| Formula | Case | Method | Remark | Result |
|---|---|---|---|---|
| interfacial Ru in the Mo(110)/Al₂O₃(0001) coincidence interface (alpha polymorph of Al₂O₃, Al-terminated) | most stable site, one solute atom per 0.77 nm², matched at 11:4 surface cells, rotated by 7.1°, Al2O3 strained by 2.4% and -3.9% | DFT-r2SCAN | an idealized interface, with no sites tried inside the Al2O3 | shortest Ru-Mo distance from the solute 2.66 Å; shortest Ru-Al distance from the solute 2.82 Å; Bader charge of the Ru solute -1.20 e; Voronoi volume of the Ru solute 16.9 Å³ |
| Ru in bcc Mo at the Σ = 3 symmetric tilt boundary, GB plane (111), rotation axis [11̄0] | most stable site, one solute atom per 0.69 nm² | DFT-r2SCAN | - | shortest Ru-Mo distance from the solute 2.44 Å; Bader charge of the Ru solute -1.03 e; Voronoi volume of the Ru solute 15.0 Å³ |